{"compound": "O solute at the Σ19(116)[1-10] symmetric tilt GB in bcc W", "system": "interstitial, 3.23 solute atoms/nm²", "method": "r2SCAN", "d_min(O-W) [Å]": 2.03, "q_Bader(O solute) [e]": -1.27, "expansion normal to the boundary relative to the clean boundary [Å]": 0.23}